Simulation summary

- Dy3ThRu3 [R3m]: r²SCAN formation energy from the elements -0.5 eV atom⁻¹